In the lab, unstrained BaCu2S2 (α, Pnma) shows a band gap of 2.3 eV. With r2SCAN meta-GGA, we obtain for BaCu2S2 (space group I41/amd) ((001) in-plane biaxial strain of -3%, no out-of-plane cell relaxation) a theoretical direct band gap of 1.731 eV. With HSE12s, we obtain for NaLiBe2Sb2 (space group P-3m1) a theoretical direct band gap of 2.072 eV. Calculations on ScAlN2 (space group I41/amd) (-4.5% biaxial strain parallel to (110)) with HSE06 hybrid DFT yield a theoretical direct band gap of 1.622 eV, an E_strained − E_unstrained of 79.96 meV/atom and an average in-plane normal stress (+ tensile, − compressive) of -30.34 GPa. Calculations on Al3PSb2 (space group I-4m2) (-1% biaxial strain parallel to (110)) with TASK yield a theoretical direct band gap of 1.776 eV.